Calculated properties

The reaction HF(g) → F(surface) + 1/2 H2(g) on initially bare Ru(10-10), after adsorbing 8.7 F per nm² (0.92 nm² cell) was studied in RPBE//r2SCAN+rVV10 (remark: r2SCAN+rVV10 missed its lab check; its electronic state is in doubt; r2SCAN+rVV10's magnetism here may be an artefact), where its mean reaction energy (from zero up to this coverage) equals -0.11 eV.

The reaction O(g) → O(surface) on Ge(100)-(2×1), with one Cl on each dimer atom, after adsorbing 18.8 O per nm² (1.28 nm² cell) was studied in rev-vdW-DF2//r2SCAN+rVV10 (remark: r2SCAN+rVV10 missed its lab check on metals; a rebuilt layer, which a real surface needn't reach), where its mean reaction energy (from zero up to this coverage) equals -5.47 eV.

Within rev-vdW-DF2//r2SCAN+rVV10, the reaction HF(g) → F(surface) + 1/2 H2(g) on copper (100) surface, bare before adsorption, with 15.8 × 10¹⁴ F atoms/cm² adsorbed (1.01 nm² cell) (remark: r2SCAN+rVV10 missed its lab check; a rebuilt layer, which a real surface needn't reach) is found to have a mean reaction energy (from zero up to this coverage) of 0.09 eV.

The reaction HI(g) → I(surface) + 1/2 H2(g) on initially bare TiN(100), after adsorbing 11.2 I per nm² (0.71 nm² cell) was studied in rev-vdW-DF2//r2SCAN+rVV10 (remark: not checked against measurements; a rebuilt layer, which a real surface needn't reach), where its mean reaction energy (from zero up to this coverage) equals -0.83 eV.

The reaction HF(g) → HF(surface, split or whole) on C(100)-(2×1):H diamond, one H per dimer atom, loaded with 2.0 adsorbed HF per nm² (1.01 nm² cell) was studied in rev-vdW-DF2//r2SCAN+rVV10 (remark: r2SCAN+rVV10 missed its lab check on metals; a rebuilt layer, which a real surface needn't reach), where its mean reaction energy (from zero up to this coverage) equals 0.39 eV and its mean reaction energy (from 1.0 per nm² up to this coverage) equals -0.35 eV.

Within HSE06//r2SCAN+rVV10, the reaction O(surface) + H2S(g) → S(surface) + H2O(g) on initially bare α-quartz SiO2(0001), closed by siloxane bridges, after replacing 2.8 O per nm² by S (1.44 nm² cell) (remark: not checked against measurements) is found to have a mean reaction energy (from zero up to this coverage) of 1.37 eV and a mean reaction energy (from 1.4 per nm² up to this coverage) of 1.08 eV.

Within r2SCAN+rVV10, the reaction HCl(g) → Cl(surface) + 1/2 H2(g) on Cl adsorbed on clean In0.5Ga0.5As(110), coverage 5.5 nm⁻² (1.46 nm² cell) (remark: this method missed its lab check on metals; a rebuilt layer, which a real surface needn't reach; the alloy is an ordered stand-in) is found to have a mean reaction energy (from zero up to this coverage) of -1.00 eV.

The reaction HBr(g) → Br(surface) + 1/2 H2(g) on C54-type TiSi2(001), clean and reconstructed, after Br adsorption at 3.8 nm⁻² (1.57 nm² cell) was studied in RPBE//r2SCAN+rVV10 (remark: not checked against measurements; a rebuilt layer, which a real surface needn't reach), where its mean reaction energy (from zero up to this coverage) equals -1.44 eV.

The reaction 1/2 N2(g) → N(surface) on initially bare Ag(111), after adsorbing 1.2 N per nm² (0.86 nm² cell) was studied in RPBE//r2SCAN+rVV10 (remark: r2SCAN+rVV10 missed its lab check), where its mean reaction energy (from zero up to this coverage) equals 3.32 eV.

The reaction 1/2 Br2(g) → Br(surface) on silicon (111) surface, initially bare with a (2×2) adatom and rest-atom structure, with 15.6 × 10¹⁴ Br atoms/cm² adsorbed (1.53 nm² cell) was studied in rev-vdW-DF2//r2SCAN+rVV10 (remark: r2SCAN+rVV10 missed its lab check on metals; a rebuilt layer, which a real surface needn't reach), where its mean reaction energy (from zero up to this coverage) equals -1.44 eV and its mean reaction energy (from 11.7 per nm² up to this coverage) equals -0.84 eV.

The reaction 1/2 F2(g) → F(surface) on Ir(111)-(2×2)-O (0.25 ML O in fcc hollows) with 7.9 F per nm² adsorbed (1.02 nm² cell) was studied in r2SCAN+rVV10 (remark: this method missed its lab check; a rebuilt layer, which a real surface needn't reach), where its mean reaction energy (from zero up to this coverage) equals -2.43 eV and its mean reaction energy (from 3.9 per nm² up to this coverage) equals -2.14 eV.

Within r2SCAN+rVV10, the reaction NH2(surface) + 1/2 Cl2(g) → Cl(surface) + 1/2 N2(g) + H2(g) on GaN(0001) with 75% of the surface Ga atoms terminated by NH2 and 25% by NH3, after replacement of 2.9 NH2/nm² with Cl (1.05 nm² cell) (remark: not checked against measurements; the polar slab has an unscreened field) is found to have a mean reaction energy (from zero up to this coverage) of -1.12 eV.

The reaction N(surface) + 3/2 Cl2(g) → 3 Cl(surface) + 1/2 N2(g) on originally bare VN(100) in which 3.0 N per nm² were replaced by 3 Cl apiece (0.67 nm² cell) was studied in RPBE//r2SCAN+rVV10 (remark: not checked against measurements; a rebuilt layer, which a real surface needn't reach; its electronic state is in doubt), where its mean reaction energy (from zero up to this coverage) equals -3.35 eV.

Within rev-vdW-DF2//r2SCAN+rVV10, the reaction 1/2 Br2(g) → Br(surface) on aluminum (100) surface, bare before adsorption, with 9.4 × 10¹⁴ Br atoms/cm² adsorbed (1.27 nm² cell) (remark: r2SCAN+rVV10 missed its lab check; a rebuilt layer, which a real surface needn't reach) is found to have a mean reaction energy (from zero up to this coverage) of -1.83 eV and a mean reaction energy (from 6.3 per nm² up to this coverage) of -1.67 eV.

The reaction H2O(g) → O(surface) + H2(g) on rhodium (111) surface, bare before adsorption, with 12.1 × 10¹⁴ O atoms/cm² adsorbed (0.75 nm² cell) was studied in RPBE//r2SCAN+rVV10 (remark: r2SCAN+rVV10 missed its lab check; a rebuilt layer, which a real surface needn't reach; r2SCAN+rVV10's magnetism here may be an artefact), where its mean reaction energy (from zero up to this coverage) equals 1.24 eV.

The reaction O(surface) + H2S(g) → S(surface) + H2O(g) on rearranged form of bare monoclinic ZrO2(001), after replacing 0.9 O per nm² by S (1.07 nm² cell) was studied in RPBE//r2SCAN+rVV10 (remark: not checked against measurements), where its mean reaction energy (from zero up to this coverage) equals -0.08 eV.